* bare alpha-quartz SiO$_2$ (0001) with bridging-oxygen (siloxane) termination, reaction GaMe3 → GaMe2* + Me* (dissociative adsorption), A$_{cell}$ = 1.44 nm²: HSE06-D3(BJ)//r2SCAN+rVV10 with a ωB97M-V cluster correction (remark: not checked against measurements) pre-reaction adsorption energy (negative = energetically favorable) -0.58 eV